Computed values

1. TlMnF3 (space group Pm-3m): r²SCAN (remark: not the ground state) VRH Poisson's ratio 0.333, longitudinal wave speed cL in a polycrystal 4.121 km s⁻¹, transverse wave speed cT in a polycrystalline solid 2.063 km s⁻¹, θD from the mean sound velocity 278.3 K